Computed values

the aqueous cleavage of the Si-O bond of Si(OH)3-OB(OH)2 (a cluster model of borosilicate glass) by water (helped by NH3), 3 further explicit waters, etchant at 1 mol/L, associative path by B3LYP-D4/C-PCM (remark: this method missed its lab check) → G(top) − G(bottom) at 25 °C for the two points that set the ωB97M-V barrier 52.3 kJ/mol
wurtzite ZnO co-doped with Na (4.17% of cation sites) and Y (4.17% of cation sites), unstressed, one Zn₄₄Na₂Y₂O₄₈ SQS, uniform polarity inversion across the flat-layer hexagonal state by r2SCAN (remark: not checked against measurements) → polarization reversal barrier 95.2 meV per formula unit, E_reversed − E_initial (dopants fixed in place) 4.1 meV per formula unit, c-axis spontaneous polarization, half the polarization change on switching 79.7 μC/cm2
amorphous In-Ga-Zn oxide (In:Ga:Zn = 10:1:1), In atom (bonded to 6 O; 3.50 Å from the defect) at an O vacancy (charge 0; the missing O was bonded to 2 Ga and 1 Zn; nearest metals Ga at 1.5 Å, Ga at 1.7 Å, Zn at 2.1 Å, Ga at 3.2 Å and In at 3.5 Å) by LAK on r²SCAN geometries (remark: such values missed their lab check, which had only other elements; a learned potential made the glass; it may ionize in a larger cell) → ¹¹⁵In NQCC (C_Q) -231 MHz
nickel disilicide (NiSi₂) (space group Fm3̄m, #225), W–vacancy defect pair (Wᵢ–V_Si), in a hole beside the vacant site by r2SCAN (remark: the real crystal may never be dilute in its defects) → relaxation volume in a 192-site supercell 5.0 Å^3, distance from the point-defect atom to the closest silicon atom 2.40 Å, W–vacancy-centre distance 2.41 Å, QTAIM charge of the W defect atom 0.17 e